Calculated properties

compound  symmetry  system  functional  remark  result
Mg3HgRhNi  C2  -  PBEsol  -  formation energy -0.25 eV/atom
NbTaSiGe  Pmm2  -  PBEsol  -  bulk modulus 180 GPa
TiTaGe  I4/mmm  -  r2SCAN  -  density of states within about 0.2 eV of the Fermi level 0.498 states/eV per atom; Drude plasma energy (mean over directions) 4.043 eV; Drude plasma energy (in the basal plane) 4.169 eV; Drude plasma energy (along c) 3.777 eV; resistivity times mean free path, ρλ (mean over directions) 14.79 10⁻¹⁶ Ω m²; resistivity times mean free path, ρλ (in the basal plane) 14.57 10⁻¹⁶ Ω m²
NbHfC₂  R3m  same cell size and shape as TiNbC₂  HSE06  without LO-TO splitting  highest zone-center phonon frequency 806 cm-1
Al₅ScN₆  P3m1  -  PBEsol  -  lowest optical phonon at the zone centre (negative if imaginary) 85.95 cm⁻¹; mean electronic relative permittivity 5.088; mean lattice thermal conductivity at 300 K 98.94 W/(m K); lattice thermal conductivity across the c axis at 300 K 129.5 W/(m K); mean lattice thermal conductivity at 300 K with a single isotope of each element 99.03 W/(m K); long-wavelength refractive index (mean over directions) 2.256
Zn₂Rb₂OSeS  Cm  -  HSE06  -  volume 23.5 Å³/atom
ScGeSbTe4  R3m  +3% biaxial strain in the (0001) plane, other dimensions held  rVV10  -  energy relative to the unstrained cell 14.99 meV/atom; mean in-plane stress, positive in tension 2.413 GPa
Zn₂CdMgO₄  Cmmm  under +1.5% shear between [010] and [001]  PBEsol  -  energy relative to the unstrained cell 0.167 meV/atom; shear stress 0.368 GPa
Zn₄Cd₃S₆Se  R3m  -  PET-MAD-S 1.6 (machine-learned potential)  -  bulk modulus 64 GPa
WNiF₆  R3̄  -  MACE-MPA-0 (machine-learned potential)  without LO-TO splitting  highest zone-center phonon frequency 592 cm-1
Si₄GeSn₃  Pmm2  +1.6% equibiaxial strain in (010)  r2SCAN  -  volume 26.1 Å³/atom
Li₂RbCsTe₂  P4mm  -  PBEsol  -  mean electron effective mass 0.24 m_e